Computed values

Formula	Symmetry	System	Functional	Remark	Valence band maximum below the vacuum level [eV]
ordered PtS$_{0.75}$Se$_{1.25}$	Cm	2D sheet, 1 layer	HSE06+D3	doubtful	6.1
plumboselite (Pb$_3$SeO$_5$)	-	2D sheet, 1 layer	HISS	-	6.5
NaBa$_2$RuO$_6$	-	film, in (110) orientation,, about 12 Å thick, with S for the outermost O	HSE06 hybrid DFT	-	5.1
Ba$_2$PoMnO$_6$	Fm$\bar{3}$m	(110) surface, 5.8 Å film	GGA-PBEsol	not the ground state	4.1
TeSe$_5$	C2	(100) surface, 10.5 Å film	GGA-PBEsol	-	5.7
Rb$_2$NiCl$_5$	I4mm	(100) surface, 7.0 Å film	r2SCAN+rVV10	-	6.8
InGa$_5$N$_6$	C2	(100) surface, 14.6 Å film	r2SCAN meta-GGA	-	6.0
Al$_2$AsBi	I$\bar{4}$2d	(110) surface, 8.5 Å film	MS0	-	5.0